Calculated properties

According to SevenNet-0 (machine-learned potential), PbNa₂OTe [P4/mmm] has a bulk modulus of 48 GPa.

At the r2SCAN level, 4H-SiC (P63mc symmetry prior to optimization) shows a bulk modulus of 228 GPa. Experimentally, it has a bulk modulus of 220 GPa (4H, 300 K, adiabatic, from measured elastic constants).

At the PBEsol level, zirconium indium nitride (Zr₃InN) [Pm-3m] shows a bulk modulus of 150 GPa.

According to PBEsol, PbCaAgNaCl₆ [R3] has a bulk modulus of 31 GPa.

According to PBEsol, Ta2NbIr [Ama2] has a bulk modulus of 255 GPa.

According to SevenNet-l3i5 (machine-learned potential), sodium lithium nitride (NaLi₂N₉) [C2/m] has a bulk modulus of 34 GPa.

At the PBEsol level, WMoVCrC2 [P4mm] shows a bulk modulus of 318 GPa.

At the GFN1-xTB (tight binding) level, indium aluminum phosphide (In₄AlP₅) [R3m] shows a bulk modulus of 68 GPa.